DFT results

With HSE06, we obtain for magnesium-site zinc in In<sub>2</sub>MgGeN<sub>4</sub> [#121] (1 of 4 replaced) a substitution energy of 1.5 eV.